First-principles data

According to r²SCAN+rVV10, Mn in an interstitial position in alpha-As2Te3 (#12) has a d_NN(Mn–Te) at q = +2 of 2.82 Å and a d_NN(Mn–As) at q = 0 of 2.46 Å.